Simulation summary

We ran PBE0-D3(BJ)//ωB97X-D3(BJ) on the gas-phase dissociative ionization e⁻ + HfCl3(OtBu) → HfCl2(OtBu) + Cl⁺ + 2 e⁻ (remark: not checked against measurements) and found that its reaction threshold energy from thermochemistry at 0 K is 18.23 eV.

When bare TaC(100) is calculated with rev-vdW-DF2, the work function is 3.88 eV.